Computed values

formula, system, method, remark, lowest-formation-energy charge state with the Fermi level at the valence band edge of amorphous InGaZnO4 [e], stable defect charge for the Fermi level at the bottom of the conduction band of amorphous InGaZnO4 [e]
defect complex V_O + 2 F near the heterointerface of an amorphous SiO2 film on amorphous InGaZnO4, at a depth of 0.3 Å in amorphous SiO2 from interface 1, HSE06, one site in one model; shallow levels aren't counted, 2, 0.00
defect complex V_O + 2 H near the heterointerface of an amorphous Al2O3 film on amorphous InGaZnO4, at a depth of 2.0 Å in amorphous Al2O3 from interface 1, HISS, one site in one model; shallow levels aren't counted; the passivant doesn't stay bonded at the defect; includes a wider rearrangement of the stack; its depth differs with its charge, 4, 2